Calculated properties

DFT (PBEsol) run on Cs2PbSnCl6 (space group P4/mmm) finished: E_f = -1.51 eV atom⁻¹